Simulation summary

LAK predicts that Ta2W2TiC5 in No. 139 (remark: doubtful: it includes the strain energy of another functional's geometry) has an E_f of -0.4 eV atom⁻¹.